First-principles data

| compound | system | theory | remark | result |
|---|---|---|---|---|
| amorphous InGaZnO4 of low density (5.24 g/cm³) | In atom (with a share of the trapped electrons; neighbours O at 2.15, 2.29, 2.31 and 2.54 Å; nearest metal In at 2.86 Å; 3.44 Å from the defect) at interstitial H (charge -1; as a hydroxyl; nearest metals In at 2.6 Å, Zn at 2.6 Å, Ga at 3.0 Å, Ga at 3.0 Å and Ga at 3.1 Å) | LAK on r²SCAN geometries | such values missed their lab check, which had only other elements; a learned potential made the glass; metals trap two of the electrons, and in HSE06 such forms are almost never as stable as charge +1 | QCC C_Q for In-115 -391 MHz; asymmetry parameter η of the electric field gradient tensor 0.74 |
| a-In–Ga–Zn–O with cation ratio In:Ga:Zn = 4:1:1 | In atom (bonded to 5 O; 3.71 Å from the defect) at interstitial H (charge -1; as a hydroxyl; nearest metals Zn at 2.2 Å, In at 2.4 Å, In at 2.6 Å, Ga at 2.7 Å and Zn at 3.2 Å) | LAK on r²SCAN geometries | such values missed their lab check, which had only other elements; a learned potential made the glass; the structure isn't a minimum in HSE06; metals trap two of the electrons, and in HSE06 such forms are almost never as stable as charge +1; includes a lasting rearrangement of the glass | QCC C_Q for In-115 -66 MHz |
| amorphous In-Ga oxide (In:Ga = 3:1) | In atom (with a share of the trapped electrons; neighbours O at 2.15, 2.18, 2.21 and 2.29 Å; nearest metal In at 3.12 Å; 3.82 Å from the defect) at interstitial H (charge -1; as a hydroxyl; nearest metals In at 2.6 Å, In at 2.6 Å, In at 3.2 Å, Ga at 3.2 Å and In at 3.3 Å) | DFT-r2SCAN | such values missed their lab check, which had only other elements; a learned potential made the glass; it may ionize in a larger cell; metals trap two of the electrons, and in HSE06 such forms are almost never as stable as charge +1 | QCC C_Q for In-115 153 MHz; asymmetry parameter η of the electric field gradient tensor 0.71 |
| a-In–Ga–Zn–O with cation ratio In:Ga:Zn = 2:1:1 | In atom (bonded to 6 O; 3.69 Å from the defect) at an O vacancy holding one H (charge -1; as H on metal; the missing O was bonded to 1 In, 1 Ga and 2 Zn; nearest metals In at 1.8 Å, Zn at 2.0 Å, Zn at 2.3 Å, Ga at 2.7 Å and Ga at 3.5 Å) | DFT-r2SCAN | such values missed their lab check, which had only other elements; a learned potential made the glass; it may ionize in a larger cell; metals trap two of the electrons, and in HSE06 such forms are almost never as stable as charge +1 | QCC C_Q for In-115 -332 MHz; asymmetry parameter η of the electric field gradient tensor 0.66 |
| amorphous oxide of In and Ga in the atomic ratio 1:5 | In atom (bonded to 6 O; 3.99 Å from the defect) at an O vacancy (charge 0; the missing O was bonded to 2 In and 2 Ga; nearest metals In at 2.0 Å, In at 2.0 Å, Ga at 2.1 Å, Ga at 2.5 Å and Ga at 3.1 Å) | DFT-r2SCAN | such values missed their lab check, which had only other elements; a learned potential made the glass | QCC C_Q for In-115 -113 MHz; asymmetry parameter η of the electric field gradient tensor 0.44 |
| a-In–Ga–Zn–O with cation ratio In:Ga:Zn = 4:2:3 | In atom (bonded to 6 O; 2.50 Å from the defect) at interstitial H (charge -1; as a hydroxyl; nearest metals In at 2.4 Å, In at 2.5 Å, Ga at 2.9 Å, Ga at 2.9 Å and In at 3.1 Å) | DFT-r2SCAN | such values missed their lab check, which had only other elements; a learned potential made the glass; it may ionize in a larger cell; metals trap two of the electrons, and in HSE06 such forms are almost never as stable as charge +1; includes a lasting rearrangement of the glass | QCC C_Q for In-115 181 MHz; asymmetry parameter η of the electric field gradient tensor 0.48 |
| amorphous oxide of In and Zn in the atomic ratio 1:3 | In atom (bonded to 6 O; 3.18 Å from the defect) at an O vacancy holding one H (charge -1; as H on metal; the missing O was bonded to 1 In and 3 Zn; nearest metals Zn at 1.5 Å, Zn at 1.7 Å, Zn at 1.8 Å, Zn at 2.6 Å and Zn at 2.9 Å) | LAK on r²SCAN geometries | such values missed their lab check, which had only other elements; a learned potential made the glass; metals trap two of the electrons, and in HSE06 such forms are almost never as stable as charge +1 | QCC C_Q for In-115 -119 MHz |
| amorphous oxide of In and Ga in the atomic ratio 1:2 | In atom (bonded to 6 O; 2.59 Å from the defect) at interstitial H (charge +1; as a hydroxyl; nearest metals Ga at 2.5 Å, In at 2.6 Å, In at 2.6 Å, In at 2.9 Å and In at 2.9 Å) | DFT-r2SCAN | such values missed their lab check, which had only other elements; a learned potential made the glass; includes a lasting rearrangement of the glass; the sign means little, as η is near 1 | QCC C_Q for In-115 209 MHz; asymmetry parameter η of the electric field gradient tensor 0.96 |